* bilayer of α-In2Se3-type In2S3 (fourfold side down) on α-In2Se3-type In2S3 (fourfold side up) sliding from AcBbA BcCaB to AcBbA CaAbC stacking, in-plane lattice strained +2% along both axes, site letters run upward, cations lowercase and anions uppercase: r2SCAN+rVV10 (remark: not checked against measurements; a layer's own planes slip at some shifts, so it may keep its form only by symmetry; a change to the β form may be easier than sliding) activation energy for interlayer sliding 23.84 meV per unit cell, sliding energy barrier per unit area 1.769 meV/Å²